Simulation summary

nitrogen incorporated in place of oxygen in an amorphous oxide of In, Ga and Zn in the atomic ratio 2:2:1, O site with Ga–O = 1.89 Å and In–O = 2.08, 2.09 Å before defect formation, E_F = E_CBM, chemical potentials from ½N2 and ½O2 / DD-PBE0 (remark: a learned potential made the glass; not checked against measurements, and a related check on crystals missed; one site in one model) / formation energy in charge state +1 4.98 eV / formation energy in charge state -1 3.01 eV
amorphous InGaZnO4 of low density (5.53 g/cm³), In atom (bonded to 6 O; 3.56 Å from the defect) at an O vacancy holding one H (charge +1; as H on metal; the missing O was bonded to 1 In, 1 Ga and 1 Zn; nearest metals Zn at 1.9 Å, In at 2.1 Å, Ga at 2.7 Å, Zn at 3.4 Å and Zn at 3.4 Å) / DFT (r2SCAN) (remark: not checked against measurements; a learned potential made the glass; includes a lasting rearrangement of the glass; without the cell's charged background, about 0.2 eV higher per unit of positive charge; with the core hole its sign may differ) / initial-state chemical shift of the In 1s binding energy from its mean in the defect-free film -0.25 eV / change in the atom's initial-state In 1s binding energy on introducing the defect -0.02 eV
gas-phase reaction HfCpCl3 + Si(NH2)(OSiH3)3 → Hf(NH2)Cl3 + Si(OSiH3)3(cyclo[CHCHCHCHCH]), second reactant: a molecular model of an amino group on oxide; surface modeled: silicon oxynitride / ωB97X-D3(BJ) (remark: another of the model's groups binds in the highest saddle, which may lie too low) / activation entropy at 298 K and 1 bar relative to the separated reactants on the singlet surface -262.3 J/(mol K) / zero-point energy correction to the activation enthalpy from separated reactants (singlet pathway) 8.0 kJ mol⁻¹
hydrogenated amorphous silicon carbonitride (SiCN:H) with 39% H (modelled as Si36N22C28H54), reaction Si-CH3 + CH3OH → Si-OCH3 + CH4 of one molecule with one Si-CH3 bond, at one 1.86 Å bond picked as typical, with the attacked Si bonded to 3 N and 1 C, and the leaving C to 3 H and 1 Si at angles of 109°, 112° and 113° to the bond, at the transition state / r2SCAN+rVV10 (remark: the glass is a bond-switching model) / imag. freq. (rest of host fixed) 1057 1/cm / Si···C separation of the attacked centre and the leaving atom 2.28 angstrom / distance between the attacked Si and the O of the molecule 1.91 angstrom / separation of the migrating hydrogen from the molecule-derived oxygen 1.18 angstrom / distance between the leaving C and the transferred H 1.40 angstrom
α-cristobalite SiO2(101) with 4.9 single silanols per nm², N atom (in C6H17HfN2Se; bonded to 2 C and Hf; one of 2 alike) of the adsorbed product of the step O-Hf(NEtMe)3* + H2Se → O-Hf(NEtMe)2(SeH)* + HNEtMe (earlier: Hf(NEtMe)4 binds at O-H and loses NEtMe as HNEtMe), coverage 0.61 per nm² / PBEsol ΔSCF on r2SCAN+rVV10 geometries (remark: its lab check passed, but had no case like this; the product may have lower forms) / N 1s core-electron binding energy (CEBE) from the adsorbate-free substrate's vacuum level on a scale anchored to one measured line 402.96 eV
Mn on the Al site at the Σ3 (112)[1-10] symmetric tilt grain boundary of CsCl-type RuAl, 4.59 solute atoms/nm² / LDA + Landauer transport (remark: the same calculation in r2SCAN missed its lab check on pure metals' clean boundaries; what a magnetic solute adds depends strongly on the functional; may not be converged) / increase in resistance-area product over the clean boundary 0.577 fΩ m² / resistance–area product (RA) 1.20 fΩ m² / mean electron reflection probability 62.0 % / Landauer conductance per unit cross-sectional area 0.5191 ×10¹⁵ S/m²
nitrogen incorporated in place of oxygen in an amorphous oxide of In, Ga and Zn in the atomic ratio 2:1:3, fourfold-coordinated O site, originally 1.86 Å from Ga, 1.99 and 2.07 Å from two Zn, 2.24 Å from In, Fermi level at the bottom of the conduction band, ½N2 and ½O2 as references / HISS (remark: a learned potential made the glass; not checked against measurements, and a related check on crystals missed; a single hole may be bound too weakly; one site in one model) / formation energy in charge state 0 5.01 eV
diamond cubic silicon, Hf interstitial, charge 0, spin 1, about C3v symmetry, nucleus: Si with 4 Si at 2.31 to 2.46 Å and 1 Hf at 2.52 Å, 2.52 Å from the atom with the most spin, mean of 3 alike / DD-PBE0 on HSE06 geometries (remark: the ground state is unsure; sensitive to the k-mesh) / spin density integrated over the atom's Voronoi cell 0.053 electrons